[r²SCAN+rVV10] monoclinic potassium lanthanum protactinium selenide K3La2PaSe6 (C2/m): partial DOS of La 5d states at EF per eV and La atom = 0.79, partial DOS of La 4f states at EF per eV and La atom = 0.084, partial DOS of Pa 6d states at EF per eV and Pa atom = 0.52, partial DOS of Pa 5f states at EF per eV and Pa atom = 2.71, partial DOS of Se 4p states at EF per eV and Se atom = 0.058
[r²SCAN] hexagonal YMgAl intermetallic (P63/mmc): partial DOS of Y 4d states at EF per eV and Y atom = 0.45, partial DOS of Al 3p states at EF per eV and Al atom = 0.24
[r²SCAN] hexagonal TbNiIn intermetallic (P-62m): partial DOS of Tb 5d states at EF per eV and Tb atom = 1.05, partial DOS of Ni 3d states at EF per eV and Ni atom = 0.59, partial DOS of In 5s states at EF per eV and In atom = 0.032, partial DOS of In 5p states at EF per eV and In atom = 0.87
[r²SCAN] tetragonal Ti3AuAl2 intermetallic (P4/mmm): partial DOS of Ti 3d states at EF per eV and Ti atom = 0.94, partial DOS of Au 5d states at EF per eV and Au atom = 0.12, partial DOS of Al 3p states at EF per eV and Al atom = 0.15
[r²SCAN] MgPt2Zn3 (P6/mmm): partial DOS of Pt 5d states at EF per eV and Pt atom = 0.22, partial DOS of Zn 3d states at EF per eV and Zn atom = 0.012
[r²SCAN] YNi4Sn (F-43m): partial DOS of Y 4d states at EF per eV and Y atom = 0.33, partial DOS of Ni 3d states at EF per eV and Ni atom = 0.77, partial DOS of Sn 5s states at EF per eV and Sn atom = 0.040, partial DOS of Sn 5p states at EF per eV and Sn atom = 0.68
[r²SCAN] monoclinic CoNi2Ir3 intermetallic (C2/m): partial DOS of Co 3d states at EF per eV and Co atom = 1.01, partial DOS of Ni 3d states at EF per eV and Ni atom = 0.91, partial DOS of Ir 5d states at EF per eV and Ir atom = 0.96
[r²SCAN] hexagonal Sc5GaSn3 intermetallic (P63/mcm): partial DOS of Sc 3d states at EF per eV and Sc atom = 1.23, partial DOS of Ga 4s states at EF per eV and Ga atom = 0.019, partial DOS of Ga 4p states at EF per eV and Ga atom = 0.75, partial DOS of Sn 5s states at EF per eV and Sn atom = 0.016, partial DOS of Sn 5p states at EF per eV and Sn atom = 0.30
[r²SCAN] tetragonal lanthanum copper gallium germanide La2Cu4GaGe3 (P-4m2): partial DOS of La 5d states at EF per eV and La atom = 0.54, partial DOS of La 4f states at EF per eV and La atom = 0.090, partial DOS of Cu 3d states at EF per eV and Cu atom = 0.14, partial DOS of Ga 4s states at EF per eV and Ga atom = 0.073, partial DOS of Ga 4p states at EF per eV and Ga atom = 0.34, partial DOS of Ge 4s states at EF per eV and Ge atom = 0.030
[r²SCAN] tetragonal RhPt12Zn3 intermetallic (P4/mmm): partial DOS of Rh 4d states at EF per eV and Rh atom = 1.22, partial DOS of Pt 5d states at EF per eV and Pt atom = 0.87, partial DOS of Zn 3d states at EF per eV and Zn atom = 0.011
[r²SCAN] SrMg2Ir2B (P4/mmm): partial DOS of Sr 4d states at EF per eV and Sr atom = 1.13, partial DOS of Ir 5d states at EF per eV and Ir atom = 0.22, partial DOS of B 2p states at EF per eV and B atom = 0.17
[r²SCAN] orthorhombic Rh5PtZn6 intermetallic (Cmmm): partial DOS of Rh 4d states at EF per eV and Rh atom = 0.65, partial DOS of Pt 5d states at EF per eV and Pt atom = 0.25, partial DOS of Zn 3d states at EF per eV and Zn atom = 0.018
[r²SCAN] monoclinic Ba2AgAl2 intermetallic (C2/c): partial DOS of Ba 5d states at EF per eV and Ba atom = 0.68, partial DOS of Ag 4d states at EF per eV and Ag atom = 0.040, partial DOS of Al 3p states at EF per eV and Al atom = 0.48
[r²SCAN] orthorhombic chromium manganese ruthenium nitride Cr2MnRuN (Amm2): partial DOS of Cr 3d states at EF per eV and Cr atom = 0.59, partial DOS of Mn 3d states at EF per eV and Mn atom = 0.28, partial DOS of Ru 4d states at EF per eV and Ru atom = 0.99, partial DOS of N 2p states at EF per eV and N atom = 0.089
[r²SCAN] orthorhombic VCr14Mn intermetallic (Cmmm): partial DOS of V 3d states at EF per eV and V atom = 0.084, partial DOS of Cr 3d states at EF per eV and Cr atom = 0.12, partial DOS of Mn 3d states at EF per eV and Mn atom = 0.31
[r²SCAN] orthorhombic manganese boride MnB4 (Pnnm): partial DOS of Mn 3d states at EF per eV and Mn atom = 0.16, partial DOS of B 2p states at EF per eV and B atom = 0.026
[r²SCAN] monoclinic nickel telluride Ni3Te2 (P21/m): partial DOS of Ni 3d states at EF per eV and Ni atom = 0.85, partial DOS of Te 5s states at EF per eV and Te atom = 0.023, partial DOS of Te 5p states at EF per eV and Te atom = 0.46
[r²SCAN] AlB2-type ScB2: partial DOS of Sc 3d states at EF per eV and Sc atom = 0.58, partial DOS of B 2p states at EF per eV and B atom = 0.12
[r²SCAN] hexagonal Sr7Ca2 intermetallic (P-62m): partial DOS of Sr 4d states at EF per eV and Sr atom = 0.89, partial DOS of Ca 3d states at EF per eV and Ca atom = 0.58
[r²SCAN] tetragonal Li3La2AlSn4 intermetallic (P-4m2): partial DOS of La 5d states at EF per eV and La atom = 0.14, partial DOS of La 4f states at EF per eV and La atom = 0.032, partial DOS of Al 3p states at EF per eV and Al atom = 0.025, partial DOS of Sn 5s states at EF per eV and Sn atom = 0.012, partial DOS of Sn 5p states at EF per eV and Sn atom = 0.11
[r²SCAN] orthorhombic ScMgZnAl intermetallic (Pmmm): partial DOS of Sc 3d states at EF per eV and Sc atom = 0.70, partial DOS of Zn 3d states at EF per eV and Zn atom = 0.010, partial DOS of Al 3p states at EF per eV and Al atom = 0.28
[r²SCAN] monoclinic PtCu2Sn8 intermetallic (C2/m): partial DOS of Pt 5d states at EF per eV and Pt atom = 0.14, partial DOS of Cu 3d states at EF per eV and Cu atom = 0.073, partial DOS of Sn 5s states at EF per eV and Sn atom = 0.054, partial DOS of Sn 5p states at EF per eV and Sn atom = 0.31
[r²SCAN] monoclinic sodium europium oxide NaEuO2 (C2/c): partial DOS of Eu 5d states at EF per eV and Eu atom = 0.002, partial DOS of Eu 4f states at EF per eV and Eu atom = 0.19, partial DOS of O 2p states at EF per eV and O atom = 0.017
[r²SCAN] tetragonal Li2Mg2NiRhIn2 (P-4m2): partial DOS of Ni 3d states at EF per eV and Ni atom = 0.59, partial DOS of Rh 4d states at EF per eV and Rh atom = 0.60, partial DOS of In 5s states at EF per eV and In atom = 0.058, partial DOS of In 5p states at EF per eV and In atom = 0.65